Calculated properties

## conversion of adsorbed N2H4 to 2 NH2 adsorbates on acac/Ir(111) at a surface ligand density of 1.9 nm⁻², 1.61 nm² cell, acac: acetylacetonate
RPBE//rev-vdW-DF2 results
remark: not checked against measurements
ΔE of reaction with adsorbates at infinite separation: -0.92 eV

## Si(100)-(2×1), with one I on each dimer atom, etch step (*Si)2(*SiI)SiI + I(g) → Si-I-Si, with the radical bridging the two atoms whose bond has parted (I• breaking the Si-Si back bond), 1.18 nm² cell
HSE06-D3(BJ)//r²SCAN+rVV10 results
remark: not checked against measurements; includes the strain of a crowded layer; other bonds change too; the product isn't quite the equation's; without the halogen atom's spin-orbit coupling
E_rxn at the lowest-energy site found, separated reactants → product: 0.54 eV